First-principles data

Mn2O3 (Pa-3) by r2SCAN+U → magnetic moment per atom 1.60 μ_B/atom
BaYO(BO3) (#12) by DFT-r2SCAN → magnetic moment per atom 0.00 μ_B/atom
Nb5Al2C3 (R-3m) by DFT-r2SCAN → magnetic moment per atom 0.00 μ_B/atom
MgPtGa intermetallic (#194) by DFT-r2SCAN → magnetic moment per atom 0.00 μ_B/atom
copper gold germanide CuAuGe (#62) by DFT-r2SCAN → magnetic moment per atom 0.00 μ_B/atom
Cs3RbAu4 intermetallic (#164) by DFT-r2SCAN → magnetic moment per atom 0.00 μ_B/atom
FeCrO4 (I41md) by r2SCAN+U → magnetic moment per atom 1.00 μ_B/atom
barium cobalt oxide Ba2Co2O5 (#141) by DFT-r2SCAN → magnetic moment per atom 0.00 μ_B/atom
chromium germanide CrGe3 (#65) by DFT-r2SCAN → magnetic moment per atom 0.01 μ_B/atom
gallium boride Ga7B3 (#147) by DFT-r2SCAN → magnetic moment per atom 0.00 μ_B/atom
indium gallium antimonide In3Ga2Sb5 (#119) by r2SCAN+rVV10 → magnetic moment per atom 0.00 μ_B/atom
Sr5GeP2 (#82) by DFT-r2SCAN (remark: the magnetic order is undecided) → magnetic moment per atom 0.03 μ_B/atom
FeAl4 (Pmmn) by DFT-r2SCAN → magnetic moment per atom 0.00 μ_B/atom
LuFe10Ge2 (Immm) by DFT-r2SCAN → magnetic moment per atom 1.93 μ_B/atom
Mn4SiO10 (#113) by DFT-r2SCAN → magnetic moment per atom 0.00 μ_B/atom
gadolinium ruthenium oxide Gd2RuO5 (#14) by DFT-r2SCAN (remark: the magnetic order is undecided) → magnetic moment per atom 0.25 μ_B/atom